| formula | functional | remark | log10(k_obs/s⁻¹) under pseudo-first-order conditions, 100 Pa co-reactant, 200 °C | log10(k_obs/s⁻¹) under pseudo-first-order conditions, 100 Pa co-reactant, 300 °C | log10(k_obs/s⁻¹) under pseudo-first-order conditions, 100 Pa co-reactant, 400 °C |
|---|---|---|---|---|---|
| gas-phase reaction B(OEt)3 + H2O → B(OH)(OEt)2 + EtOH | transition-state theory on PBE0-D3(BJ) | not checked against measurements; the barrier from the reactants' complex may be much higher | -7.4 | -5.7 | -4.5 |
| gas-phase reaction RuCp(allyl)(CO) + NH3 → RuCp(NH2)(CO) + propene | transition-state theory on r2SCAN-D4//PBE0-D3(BJ) | not checked against measurements; the saddle lies below the separated products; the barrier from the reactants' complex may be much higher | -6.3 | -4.8 | -3.7 |